Simulation summary

PET-MAD-S 1.6 (machine-learned potential) gives face-centered cubic rhenium an E − E_hcp of 65.58 meV per atom.
DFT-r2SCAN predicts that hafnium (Hf) in Fm-3m, #225 (remark: doubtful: it includes the strain energy of another functional's geometry) has an E − E_hcp of 83.19 meV per atom.
GFN1-xTB (tight binding) predicts that fcc titanium has an E − E_hcp of -11.79 meV per atom.
PET-OMAD-S (machine-learned potential) gives zirconium (Zr) in Fm-3m, #225 an E − E_hcp of 29.58 meV per atom.